Q: What does PBEsol ΔSCF on HSE06 geometries give for a Ga atom (bonded to 4 O at 1.85 to 1.97 Å; 3.0 Å from the defect's centre; 0.1 Å into the amorphous Al2O3 from the interface) at an O vacancy (charge +2; 1.9 Å into the amorphous Al2O3 from the interface) in a stack of bilayer of a-Al₂O₃ on top of a-InGa₃Zn₂O₈ (remark: atoms' shifts narrowly missed their lab check; one small model of the interface; includes this model's interface dipole)?
A: The core-level shift (CLS) of Ga 2p from its mean binding energy inside the pristine (defect-free) amorphous InGa₃Zn₂O₈ is 1.15 eV, the Ga 2p core-level shift in the initial-state approximation, relative to the average for atoms inside the amorphous InGa₃Zn₂O₈ in the absence of the defect is 1.04 eV and the final-state contribution to the Ga 2p core-level shift relative to the mean line inside defect-free amorphous InGa₃Zn₂O₈ is 0.11 eV.

Q: What does r2SCAN ΔSCF give for a Ga atom (neighbours O at 1.79, 1.84, 1.84 and 1.89 Å; nearest metal Ga at 2.83 Å) in amorphous Ga-Zn oxide (Ga:Zn = 5:1) (defect-free, quenched sample 8) (remark: not checked against measurements; a learned potential made the glass)?
A: The ΔBE(Ga 2p) relative to the Ga mean in the defect-free film is -0.36 eV.